DFT results

MnFe₂Pt₂Ni₅ (space group P4mm, tetragonal), Ga_Ni defect (site 5 of 5), 10% Ga / PBEsol+DMFT / largest screened d-shell local moment in the paramagnetic phase: 3.272 Bohr magnetons / largest equal-time local magnetic moment of any d shell: 3.489 Bohr magnetons
ZrCrGe(101̄0) slab (space group P6̄2m, hexagonal), 11.7 Å film / PBEsol+DMFT / largest screened d-shell local moment in the paramagnetic phase: 3.526 Bohr magnetons / largest equal-time local magnetic moment of any d shell: 3.774 Bohr magnetons
Fe₃AlGe(101̄1) slab (space group R3̄m, rhombohedral), 4.2 Å film / PBEsol+DMFT / largest screened d-shell local moment in the paramagnetic phase: 1.790 Bohr magnetons / largest equal-time local magnetic moment of any d shell: 2.296 Bohr magnetons
Ta₂VO₆ (space group C2/m, monoclinic), S_O defect (next to 1 Ta), 1 in 24 / PBEsol+DMFT / largest screened d-shell local moment in the paramagnetic phase: 2.962 Bohr magnetons / largest equal-time local magnetic moment of any d shell: 3.028 Bohr magnetons
YPdNiIn (space group F-43m), (110) surface, 4.6 Å film / PBEsol+DMFT / largest screened d-shell local moment in the paramagnetic phase: 0.051 Bohr magnetons / largest equal-time local magnetic moment of any d shell: 0.976 Bohr magnetons / quasiparticle mass enhancement: 1.115
Fe₂HfF₈(110) slab (space group I4̄2m, tetragonal), 7.0 Å film / PBEsol+DMFT / largest screened d-shell local moment in the paramagnetic phase: 3.932 Bohr magnetons / largest equal-time local magnetic moment of any d shell: 3.941 Bohr magnetons
Mn₄Co₃Ni (space group P4/mmm, tetragonal) / PBEsol+DMFT / largest screened d-shell local moment in the paramagnetic phase: 3.460 Bohr magnetons / largest equal-time local magnetic moment of any d shell: 3.635 Bohr magnetons
MgCo₂P₂ (space group I4/mmm, tetragonal) / PBEsol+DMFT / largest screened d-shell local moment in the paramagnetic phase: 0.156 Bohr magnetons / largest equal-time local magnetic moment of any d shell: 1.338 Bohr magnetons